With GGA-PBEsol, we obtain for a wurtzite BN(112̄0) slab (5.1 Å film) a conduction band minimum below the vacuum level of 2.77 eV. Experiment gives BN (cubic, F-43m) an electron affinity of -0.3 eV.